Computed values

formula  symmetry  functional  formation energy from the elements [eV atom⁻¹]  experiment
Ir5HfSc4  P4/mmm  r2SCAN meta-GGA  -1.09  -
CoCuF5  Immm  r²SCAN+U  -1.92  -
Ti5La4Ca2O18  R-3m  r2SCAN meta-GGA  -3.53  -
WTe3O12  P2  r2SCAN meta-GGA  -1.20  -
MgTe  Cmcm  r²SCAN+rVV10  -0.90  MgTe (wurtzite (B4), P63mc): formation enthalpy -208 kJ/mol (298 K)
NiCu2Al3  P4/mmm  r2SCAN meta-GGA  -0.38  -
SrTe3O8  C2/c  r2SCAN meta-GGA  -1.53  -
Rb3BrCl2  Immm  r²SCAN+rVV10  -2.17  -
Ga3Ag4  R-3  r2SCAN meta-GGA  0.07  -
Pu4RbO12  C2/m  r2SCAN meta-GGA  -2.63  -
PdRu  P4/nmm  r2SCAN meta-GGA  0.08  -
BaLi2Cl4  I-42d  r²SCAN+rVV10  -2.45  -
Ga2Pd8Se  C2/m  r2SCAN meta-GGA  -0.42  -
CuPd2Ni8  P-1  r2SCAN meta-GGA  0.04  -
ZnNb  P4/mmm  r2SCAN meta-GGA  -0.12  -
Sc2Sr2Sb2S  I4/mmm  r²SCAN+rVV10  -1.40  -
Au4PdSr2Ge3  P-4m2  r2SCAN meta-GGA  -0.51  -
BaNiRhSb2  I-4m2  r2SCAN meta-GGA  -0.65  -
Sr(NO2)2·H2O  P21  r2SCAN meta-GGA  -1.12  -
HfCu2Te2S  C2/m  r2SCAN meta-GGA  -0.72  -
TiPd6Te  P4/mmm  r2SCAN meta-GGA  -0.42  -
Pd9CaSr2  R-3m  r2SCAN meta-GGA  -0.53  -
(NH4)2CO3·H2O  Pnma  r²SCAN+rVV10  -0.85  -
CeH2CP2O6  C2/m  r²SCAN+U  -2.16  -